Calculated properties

Calculations on CaMgF4 [C2/c] with HSE06 yield a computed smallest direct gap of 9.269 eV.
Calculations on a sheet of ZrSnS4 with LDA yield an electron affinity of 6.54 eV.
With HSE06, we obtain for CuAl2-type FeGe2 a density of states within about 0.4 eV of the Fermi level of 0.216 states/eV per atom, a spin polarisation near the Fermi level of 25.54 % and a largest spin moment on one atom of 2.418 μB. As measured, it has an ordered moment of 1 μB (for Fe, 4.2 K, approximate).
With PBEsol, we obtain for germanium replacing aluminum (site 2 of 3) in Al6 Fe1 [Cmcm, no. 63] (1 out of 24) a substitution energy of 0.46 eV.
Calculations on a neutral gallium-site vacancy (site 2 of 2) in Ag1 Ga2 Li1 Se4 [I-4, no. 82] (32-site supercell, all Δμ = 0 relative to the elemental phases) with LDA (remark: doubtful: it includes the strain energy of another functional's geometry) yield a formation energy of 4.25 eV.
Calculations on Cd3 S1 Se2 Te3 Zn3 [Cm, no. 8] with PET-OMat-S (machine-learned potential) yield a volume of 28.9 Å³ per atom.
With PET-OMat-S (machine-learned potential), we obtain for Co1 Fe1 Ni3(110) [I4mm, no. 107] (5.2 Å thick film) a surface energy of 2.46 J/m².
Calculations on Co1 Pt2 Zr1 [P4/mmm, no. 123] with PBEsol+DMFT yield a largest lasting moment of a d shell in the paramagnet of 0.596 μB and a largest instantaneous moment of a d shell of 1.531 μB.
With r2SCAN+rVV10, we obtain for a neutral zinc-site vacancy (site 5 of 5) in S4 Se3 Te1 Zn8 [Pmm2, no. 25] (32-site supercell, all Δμ = 0 relative to the elemental phases) (remark: doubtful: it includes the strain energy of another functional's geometry) a formation energy of 3.94 eV.
With rMS-RPBEl, we obtain for a neutral Al-on-Sc antisite (next to 8 Al) in Sc4AgAl3 [Pmmm] (32-atom cell) a density of states within about 0.4 eV of the Fermi level of 0.619 states/eV per atom.
Calculations on Ac1 O1 P1 Zn1(100) [P4/nmm, no. 129] (14.3 Å thick film) with HISS yield a computed smallest direct gap of 1.987 eV.
With HSE06, we obtain for tavorite-type LiPVO4F (remark: doubtful) a computed widest gap near the Fermi level of 3.097 eV.